Relaxed structures from a DFT study of cyclo[CCCHCHCH] adsorbed on Ir(100)

They can include metastable forms and reference structures, such as a clean host or a free molecule. Learned potentials proposed many of the starting structures, and made any amorphous part.

A slab (C5H3Ir80), relaxed in rev-vdW-DF2 with the first 48 atoms held:
88
Lattice="10.9144 0 0 0 10.9144 0 0 0 25" pbc="T T F"
Ir 0 0 6
Ir 2.729 0 6
Ir 5.457 0 6
Ir 8.186 0 6
Ir 0 2.729 6
Ir 2.729 2.729 6
Ir 5.457 2.729 6
Ir 8.186 2.729 6
Ir 0 5.457 6
Ir 2.729 5.457 6
Ir 5.457 5.457 6
Ir 8.186 5.457 6
Ir 0 8.186 6
Ir 2.729 8.186 6
Ir 5.457 8.186 6
Ir 8.186 8.186 6
Ir 1.364 1.364 7.929
Ir 4.093 1.364 7.929
Ir 6.822 1.364 7.929
Ir 9.55 1.364 7.929
Ir 1.364 4.093 7.929
Ir 4.093 4.093 7.929
Ir 6.822 4.093 7.929
Ir 9.55 4.093 7.929
Ir 1.364 6.822 7.929
Ir 4.093 6.822 7.929
Ir 6.822 6.822 7.929
Ir 9.55 6.822 7.929
Ir 1.364 9.55 7.929
Ir 4.093 9.55 7.929
Ir 6.822 9.55 7.929
Ir 9.55 9.55 7.929
Ir 0 0 9.859
Ir 2.729 0 9.859
Ir 5.457 0 9.859
Ir 8.186 0 9.859
Ir 0 2.729 9.859
Ir 2.729 2.729 9.859
Ir 5.457 2.729 9.859
Ir 8.186 2.729 9.859
Ir 0 5.457 9.859
Ir 2.729 5.457 9.859
Ir 5.457 5.457 9.859
Ir 8.186 5.457 9.859
Ir 0 8.186 9.859
Ir 2.729 8.186 9.859
Ir 5.457 8.186 9.859
Ir 8.186 8.186 9.859
Ir 1.363 1.371 11.81
Ir 4.093 1.369 11.82
Ir 6.823 1.371 11.81
Ir 9.55 1.368 11.809
Ir 1.358 4.093 11.801
Ir 4.093 4.098 11.815
Ir 6.828 4.093 11.801
Ir 9.55 4.092 11.805
Ir 1.37 6.823 11.834
Ir 4.093 6.823 11.846
Ir 6.816 6.823 11.835
Ir 9.55 6.823 11.812
Ir 1.372 9.548 11.816
Ir 4.093 9.545 11.833
Ir 6.814 9.548 11.815
Ir 9.55 9.555 11.806
Ir 2.723 0.028 13.632
Ir 5.463 0.028 13.632
Ir 8.19 0.004 13.634
Ir 10.91 0.004 13.634
Ir 2.721 2.74 13.631
Ir 5.465 2.74 13.631
Ir 8.191 2.73 13.633
Ir 10.909 2.73 13.633
Ir 8.199 5.45 13.634
Ir 10.901 5.45 13.635
Ir 8.203 8.194 13.629
Ir 10.897 8.194 13.629
Ir 2.691 5.394 13.735
Ir 5.496 5.391 13.736
Ir 2.694 8.271 13.767
Ir 5.493 8.272 13.767
C 3.358 6.669 15.124
C 4.831 6.668 15.124
C 2.912 7.789 15.938
C 5.277 7.786 15.94
H 1.929 7.924 16.39
H 6.26 7.921 16.391
C 4.095 8.463 16.391
H 4.096 9.338 17.042

A slab (C5H3Ir80), relaxed in rev-vdW-DF2 with the first 48 atoms held:
88
Lattice="10.9144 0 0 0 10.9144 0 0 0 25" pbc="T T F"
Ir 0 0 6
Ir 2.729 0 6
Ir 5.457 0 6
Ir 8.186 0 6
Ir 0 2.729 6
Ir 2.729 2.729 6
Ir 5.457 2.729 6
Ir 8.186 2.729 6
Ir 0 5.457 6
Ir 2.729 5.457 6
Ir 5.457 5.457 6
Ir 8.186 5.457 6
Ir 0 8.186 6
Ir 2.729 8.186 6
Ir 5.457 8.186 6
Ir 8.186 8.186 6
Ir 1.364 1.364 7.929
Ir 4.093 1.364 7.929
Ir 6.822 1.364 7.929
Ir 9.55 1.364 7.929
Ir 1.364 4.093 7.929
Ir 4.093 4.093 7.929
Ir 6.822 4.093 7.929
Ir 9.55 4.093 7.929
Ir 1.364 6.822 7.929
Ir 4.093 6.822 7.929
Ir 6.822 6.822 7.929
Ir 9.55 6.822 7.929
Ir 1.364 9.55 7.929
Ir 4.093 9.55 7.929
Ir 6.822 9.55 7.929
Ir 9.55 9.55 7.929
Ir 0 0 9.859
Ir 2.729 0 9.859
Ir 5.457 0 9.859
Ir 8.186 0 9.859
Ir 0 2.729 9.859
Ir 2.729 2.729 9.859
Ir 5.457 2.729 9.859
Ir 8.186 2.729 9.859
Ir 0 5.457 9.859
Ir 2.729 5.457 9.859
Ir 5.457 5.457 9.859
Ir 8.186 5.457 9.859
Ir 0 8.186 9.859
Ir 2.729 8.186 9.859
Ir 5.457 8.186 9.859
Ir 8.186 8.186 9.859
Ir 1.374 1.365 11.83
Ir 4.093 1.364 11.825
Ir 6.812 1.364 11.83
Ir 9.55 1.364 11.831
Ir 1.359 4.099 11.809
Ir 4.093 4.094 11.82
Ir 6.827 4.099 11.809
Ir 9.55 4.088 11.822
Ir 1.362 6.822 11.813
Ir 4.093 6.822 11.814
Ir 6.824 6.822 11.813
Ir 9.55 6.822 11.816
Ir 1.359 9.544 11.809
Ir 4.093 9.549 11.82
Ir 6.827 9.544 11.809
Ir 9.55 9.555 11.822
Ir 0.005 2.735 13.639
Ir 8.181 2.735 13.639
Ir 0 5.46 13.639
Ir 2.724 5.469 13.635
Ir 5.462 5.468 13.635
Ir 8.185 5.46 13.639
Ir 0 8.183 13.639
Ir 2.724 8.174 13.635
Ir 5.462 8.175 13.635
Ir 8.185 8.183 13.639
Ir 0.005 10.908 13.639
Ir 8.181 10.908 13.639
Ir 2.715 2.752 13.703
Ir 5.471 2.752 13.702
Ir 2.715 10.891 13.702
Ir 5.471 10.89 13.701
C 4.093 0.62 15.15
C 4.094 2.107 15.152
C 4.088 0.211 16.52
C 4.09 2.513 16.523
H 4.089 3.545 16.871
H 4.086 10.092 16.866
C 4.086 1.361 17.329
H 4.082 1.359 18.418

A slab (C5H3Ir80), relaxed in rev-vdW-DF2 with the first 48 atoms held:
88
Lattice="10.9144 0 0 0 10.9144 0 0 0 25" pbc="T T F"
Ir 0 0 6
Ir 2.729 0 6
Ir 5.457 0 6
Ir 8.186 0 6
Ir 0 2.729 6
Ir 2.729 2.729 6
Ir 5.457 2.729 6
Ir 8.186 2.729 6
Ir 0 5.457 6
Ir 2.729 5.457 6
Ir 5.457 5.457 6
Ir 8.186 5.457 6
Ir 0 8.186 6
Ir 2.729 8.186 6
Ir 5.457 8.186 6
Ir 8.186 8.186 6
Ir 1.364 1.364 7.929
Ir 4.093 1.364 7.929
Ir 6.822 1.364 7.929
Ir 9.55 1.364 7.929
Ir 1.364 4.093 7.929
Ir 4.093 4.093 7.929
Ir 6.822 4.093 7.929
Ir 9.55 4.093 7.929
Ir 1.364 6.822 7.929
Ir 4.093 6.822 7.929
Ir 6.822 6.822 7.929
Ir 9.55 6.822 7.929
Ir 1.364 9.55 7.929
Ir 4.093 9.55 7.929
Ir 6.822 9.55 7.929
Ir 9.55 9.55 7.929
Ir 0 0 9.859
Ir 2.729 0 9.859
Ir 5.457 0 9.859
Ir 8.186 0 9.859
Ir 0 2.729 9.859
Ir 2.729 2.729 9.859
Ir 5.457 2.729 9.859
Ir 8.186 2.729 9.859
Ir 0 5.457 9.859
Ir 2.729 5.457 9.859
Ir 5.457 5.457 9.859
Ir 8.186 5.457 9.859
Ir 0 8.186 9.859
Ir 2.729 8.186 9.859
Ir 5.457 8.186 9.859
Ir 8.186 8.186 9.859
Ir 1.37 1.364 11.815
Ir 4.095 1.364 11.846
Ir 6.817 1.364 11.833
Ir 9.555 1.364 11.821
Ir 1.364 4.099 11.801
Ir 4.094 4.087 11.835
Ir 6.819 4.085 11.815
Ir 9.556 4.094 11.81
Ir 1.364 6.822 11.805
Ir 4.094 6.822 11.812
Ir 6.827 6.822 11.806
Ir 9.553 6.822 11.809
Ir 1.364 9.544 11.801
Ir 9.556 9.549 11.81
Ir 4.094 9.556 11.835
Ir 6.819 9.558 11.815
Ir 0.012 2.736 13.631
Ir 8.214 2.734 13.632
Ir 0.001 5.463 13.633
Ir 2.721 5.471 13.635
Ir 5.465 5.475 13.629
Ir 8.19 5.462 13.634
Ir 0.001 8.18 13.633
Ir 2.721 8.172 13.635
Ir 5.465 8.168 13.629
Ir 8.19 8.182 13.634
Ir 0.011 10.907 13.631
Ir 8.214 10.909 13.632
Ir 2.664 2.767 13.736
Ir 2.664 10.876 13.735
Ir 5.542 2.764 13.766
Ir 5.542 10.879 13.766
C 3.94 0.627 15.123
C 3.941 2.101 15.123
C 5.059 0.18 15.938
C 5.061 2.546 15.938
C 5.737 1.362 16.388
H 5.195 3.529 16.39
H 5.192 10.11 16.387
H 6.613 1.361 17.038

A slab (C5H3Ir80), relaxed in rev-vdW-DF2 with the first 48 atoms held:
88
Lattice="10.9144 0 0 0 10.9144 0 0 0 25" pbc="T T F"
Ir 0 0 6
Ir 2.729 0 6
Ir 5.457 0 6
Ir 8.186 0 6
Ir 0 2.729 6
Ir 2.729 2.729 6
Ir 5.457 2.729 6
Ir 8.186 2.729 6
Ir 0 5.457 6
Ir 2.729 5.457 6
Ir 5.457 5.457 6
Ir 8.186 5.457 6
Ir 0 8.186 6
Ir 2.729 8.186 6
Ir 5.457 8.186 6
Ir 8.186 8.186 6
Ir 1.364 1.364 7.929
Ir 4.093 1.364 7.929
Ir 6.822 1.364 7.929
Ir 9.55 1.364 7.929
Ir 1.364 4.093 7.929
Ir 4.093 4.093 7.929
Ir 6.822 4.093 7.929
Ir 9.55 4.093 7.929
Ir 1.364 6.822 7.929
Ir 4.093 6.822 7.929
Ir 6.822 6.822 7.929
Ir 9.55 6.822 7.929
Ir 1.364 9.55 7.929
Ir 4.093 9.55 7.929
Ir 6.822 9.55 7.929
Ir 9.55 9.55 7.929
Ir 0 0 9.859
Ir 2.729 0 9.859
Ir 5.457 0 9.859
Ir 8.186 0 9.859
Ir 0 2.729 9.859
Ir 2.729 2.729 9.859
Ir 5.457 2.729 9.859
Ir 8.186 2.729 9.859
Ir 0 5.457 9.859
Ir 2.729 5.457 9.859
Ir 5.457 5.457 9.859
Ir 8.186 5.457 9.859
Ir 0 8.186 9.859
Ir 2.729 8.186 9.859
Ir 5.457 8.186 9.859
Ir 8.186 8.186 9.859
Ir 1.359 1.37 11.81
Ir 4.093 1.354 11.83
Ir 6.827 1.37 11.81
Ir 9.55 1.366 11.813
Ir 1.369 4.093 11.822
Ir 4.093 4.093 11.83
Ir 6.817 4.093 11.822
Ir 9.55 4.093 11.816
Ir 1.358 6.816 11.809
Ir 4.093 6.832 11.829
Ir 6.828 6.816 11.809
Ir 9.55 6.819 11.812
Ir 1.364 9.55 11.82
Ir 6.823 9.55 11.82
Ir 4.093 9.55 11.826
Ir 9.55 9.55 11.814
Ir 8.196 0.004 13.635
Ir 10.903 0.004 13.635
Ir 2.723 2.725 13.639
Ir 5.463 2.724 13.639
Ir 8.189 2.728 13.639
Ir 10.911 2.728 13.638
Ir 2.722 5.463 13.638
Ir 5.463 5.462 13.638
Ir 8.188 5.458 13.639
Ir 10.912 5.458 13.639
Ir 8.197 8.181 13.635
Ir 10.903 8.181 13.634
Ir 2.705 0.013 13.703
Ir 5.48 0.013 13.703
Ir 2.706 8.173 13.704
Ir 5.481 8.173 13.704
C 3.348 9.548 15.155
C 4.836 9.547 15.155
C 2.941 9.569 16.526
C 5.242 9.567 16.526
H 1.908 9.575 16.873
H 6.275 9.572 16.874
C 4.091 9.581 17.333
H 4.091 9.599 18.422
